LDA predicts that polar orthorhombic (Pca21) ZrO2 with Si on 3.12% of the cation sites and Ti on 3.12% of the cation sites (at zero stress, one Zr30SiTiO64 SQS realization, spatially uniform switching, roles of polar and spacer layers exchanged) (remark: the same calculation in r2SCAN+rVV10 missed its lab check; the polar phase is strongly distorted; real films switch at far lower fields) has an intrinsic Ec from the steepest slope of the path (forward) of 5.5 MV/cm and a theoretical intrinsic coercivity from the steepest slope of the polarization-reversal path, backward of 5.7 MV/cm. LDA gives polar orthorhombic (Pca21) HfO2 with Ca on 3.12% of the cation sites and Nb on 6.25% of the cation sites (cell relaxed to zero stress, single Hf29Nb2CaO64 SQS, all units switched together via the tetragonal structure) (remark: the same calculation in r2SCAN+rVV10 missed its lab check; real films switch at far lower fields) an intrinsic Ec from the steepest slope of the path (forward) of 16.6 MV/cm and a theoretical intrinsic coercivity from the steepest slope of the polarization-reversal path, backward of 16.6 MV/cm. r²SCAN gives wurtzite GaN with In on 8.33% of the cation sites ((0001) film at -1% biaxial strain, one quasi-random Ga44In4N48 cell, uniform polarization reversal through the layered hexagonal structure) (remark: the same calculation in r2SCAN+rVV10 missed its lab check; real films switch at far lower fields) an intrinsic Ec from the steepest slope of the path (forward) of 47.2 MV/cm and a theoretical intrinsic coercivity from the steepest slope of the polarization-reversal path, backward of 47.2 MV/cm. r²SCAN gives polar orthorhombic (Pca21) ZrO2 with Ba on 3.12% of the cation sites and W on 3.12% of the cation sites (cell relaxed to zero stress, single Zr30BaWO64 SQS, all units switched together via the tetragonal structure) (remark: the same calculation in r2SCAN+rVV10 missed its lab check; real films switch at far lower fields) an intrinsic Ec from the steepest slope of the path (forward) of 6.3 MV/cm and a theoretical intrinsic coercivity from the steepest slope of the polarization-reversal path, backward of 6.9 MV/cm. r2SCAN+rVV10 predicts that Y/Cl co-substituted polar orthorhombic ZrO2, Y at 6.25% of the cation sublattice and Cl at 3.12% of the anion sublattice (cell relaxed to zero stress, single Zr30Y2O62Cl2 SQS, all units switched together via the tetragonal structure) (remark: this method missed its lab check; real films switch at far lower fields) has an intrinsic Ec from the steepest slope of the path (forward) of 12.3 MV/cm and a theoretical intrinsic coercivity from the steepest slope of the polarization-reversal path, backward of 9.7 MV/cm. r²SCAN gives polar orthorhombic ZrO2 (space group 29) with cation-site In at 6.25% and compensating O vacancies on 1.56% of the O sublattice (ε = 0% (biaxial), (001) film, Zr30In2O63 SQS supercell, uniform P reversal along the tetragonal-mediated path) (remark: the same calculation in r2SCAN+rVV10 missed its lab check; real films switch at far lower fields) an intrinsic Ec from the steepest slope of the path (forward) of 7.8 MV/cm and a theoretical intrinsic coercivity from the steepest slope of the polarization-reversal path, backward of 8.7 MV/cm. GGA-PBEsol gives wurtzite AlN with Be on 16.7% of the cation sites and Ti on 16.7% of the cation sites (stress-free, one quasi-random Al32Be8Ti8N48 cell, uniform polarization reversal through the layered hexagonal structure) (remark: the same calculation in r2SCAN+rVV10 missed its lab check; real films switch at far lower fields) an intrinsic Ec from the steepest slope of the path (forward) of 13.2 MV/cm and a theoretical intrinsic coercivity from the steepest slope of the polarization-reversal path, backward of 13.2 MV/cm. GGA-PBEsol predicts that zinc- and titanium-codoped wurtzite AlN, with 8.33% and 8.33% of cation sites occupied, respectively (biaxially strained (+2%) (0001) film, single Al40Zn4Ti4N48 SQS, coherent polarization reversal through the layered hexagonal phase) (remark: the same calculation in r2SCAN+rVV10 missed its lab check; real films switch at far lower fields) has an intrinsic Ec from the steepest slope of the path (forward) of 19.8 MV/cm and a theoretical intrinsic coercivity from the steepest slope of the polarization-reversal path, backward of 19.2 MV/cm. r²SCAN gives polar orthorhombic Hf0.5Zr0.5O2 (space group 29) with cation-site Zn at 3.12% and compensating O vacancies on 1.56% of the O sublattice (ε = +2% (biaxial), (111) film, Zr16Hf15ZnO63 SQS supercell, uniform P reversal along the tetragonal-mediated path) (remark: the same calculation in r2SCAN+rVV10 missed its lab check; the tetragonal structure is distorted; real films switch at far lower fields) an intrinsic Ec from the steepest slope of the path (forward) of 9.2 MV/cm and a theoretical intrinsic coercivity from the steepest slope of the polarization-reversal path, backward of 6.0 MV/cm. r2SCAN+rVV10 predicts that polar orthorhombic (Pca21) ZrO2 with Sc on 12.5% of the cation sites and compensating vacancies on 3.12% of the O sites ((111) film at 0% biaxial strain, one quasi-random Zr28Sc4O62 cell, uniform polarization reversal with the polar and spacer layers swapping roles) (remark: this method missed its lab check; the polar phase is strongly distorted; real films switch at far lower fields) has an intrinsic Ec from the steepest slope of the path (forward) of 7.8 MV/cm and a theoretical intrinsic coercivity from the steepest slope of the polarization-reversal path, backward of 3.4 MV/cm. LDA predicts that polar orthorhombic (Pca21) HfO2 with Ba on 3.12% of the cation sites and W on 3.12% of the cation sites (stress-free, single Hf30BaWO64 special quasirandom structure, collective polarization reversal through the Pbcm intermediate with oxygen crossing the cation planes) (remark: the same calculation in r2SCAN+rVV10 missed its lab check; real films switch at far lower fields) has an intrinsic Ec from the steepest slope of the path (forward) of 17.6 MV/cm and a theoretical intrinsic coercivity from the steepest slope of the polarization-reversal path, backward of 20.9 MV/cm. GGA-PBEsol predicts that Pca21 Hf0.5Zr0.5O2 with Se replacing 6.25% of the anions (at zero stress, one Hf16Zr16O60Se4 SQS realization, spatially uniform switching, roles of polar and spacer layers exchanged) (remark: the same calculation in r2SCAN+rVV10 missed its lab check; real films switch at far lower fields) has an intrinsic Ec from the steepest slope of the path (forward) of 17.9 MV/cm and a theoretical intrinsic coercivity from the steepest slope of the polarization-reversal path, backward of 18.0 MV/cm. LDA predicts that zinc- and hafnium-codoped wurtzite Al0.67Sc0.33N, with 2.08% and 2.08% of cation sites occupied, respectively (stress-free, one Al30Sc16HfZnN48 SQS, homogeneous ferroelectric reversal along the path through the layered-hexagonal nonpolar reference) (remark: the same calculation in r2SCAN+rVV10 missed its lab check; real films switch at far lower fields) has an intrinsic Ec from the steepest slope of the path (forward) of 7.1 MV/cm and a theoretical intrinsic coercivity from the steepest slope of the polarization-reversal path, backward of 6.1 MV/cm. GGA-PBEsol predicts that polar orthorhombic (Pca21) HfO2 with Mg on 3.12% of the cation sites and Mo on 3.12% of the cation sites (stress-free, one quasi-random Hf30MgMoO64 cell, uniform polarization reversal through the tetragonal structure) (remark: the same calculation in r2SCAN+rVV10 missed its lab check; real films switch at far lower fields) has an intrinsic Ec from the steepest slope of the path (forward) of 14.1 MV/cm and a theoretical intrinsic coercivity from the steepest slope of the polarization-reversal path, backward of 15.4 MV/cm. r²SCAN predicts that magnesium- and titanium-codoped wurtzite AlN, with 16.7% and 16.7% of cation sites occupied, respectively (biaxially strained (-2%) (0001) film, single Al32Mg8Ti8N48 SQS, coherent polarization reversal through the layered hexagonal phase) (remark: the same calculation in r2SCAN+rVV10 missed its lab check; real films switch at far lower fields) has an intrinsic Ec from the steepest slope of the path (forward) of 35.6 MV/cm and a theoretical intrinsic coercivity from the steepest slope of the polarization-reversal path, backward of 34.8 MV/cm. r2SCAN+rVV10 predicts that polar orthorhombic (Pca21) Hf0.5Zr0.5O2 with Ge on 3.12% of the cation sites and Ce on 3.12% of the cation sites (stress-free, one quasi-random Hf15Zr15GeCeO64 cell, uniform polarization reversal with oxygen crossing the cation planes, through Pbcm) (remark: this method missed its lab check; real films switch at far lower fields) has an intrinsic Ec from the steepest slope of the path (forward) of 14.9 MV/cm and a theoretical intrinsic coercivity from the steepest slope of the polarization-reversal path, backward of 15.7 MV/cm.